Computed values

r2SCAN+rVV10 predicts that TlZn2CsSb2 [P-3m1] has an electron DOS mass mde of 0.58 mₑ, a NC (300 K) of 1.1e+19 cm^-3, an energy distance from the lowest conduction band to the next of 0.77 eV, an effective mass of a hole (m*h) of 0.39 mₑ, a hole DOS effective mass of 0.70 mₑ and a VB effective density of states at 300 K of 1.5e+19 cm^-3.
r2SCAN+rVV10 gives In8As7P [F-43m] an electron DOS mass mde of 0.021 mₑ, a NC (300 K) of 7.4e+16 cm^-3, an energy distance from the lowest conduction band to the next of 0.97 eV, an effective mass of a hole (m*h) of 0.43 mₑ, a hole DOS effective mass of 1.3 mₑ and a VB effective density of states at 300 K of 3.9e+19 cm^-3.
r2SCAN+U gives MnZnGeO4 [Pnma] an electron DOS mass mde of 0.33 mₑ, a NC (300 K) of 4.8e+18 cm^-3, an energy of the next same-spin conduction band above the lowest conduction band of 1.48 eV, an effective mass of a hole (m*h) of 21 mₑ, a hole DOS effective mass of 16 mₑ and a VB effective density of states at 300 K of 1.7e+21 cm^-3.
r²SCAN gives K2Mg(SO4)2·6H2O [P21/c] an electron DOS mass mde of 0.54 mₑ, a NC (300 K) of 9.8e+18 cm^-3, an energy distance from the lowest conduction band to the next of 0.86 eV, a hole DOS effective mass of 42 mₑ, a VB effective density of states at 300 K of 6.9e+21 cm^-3 and a VB1–VB2 splitting of 0.00 eV.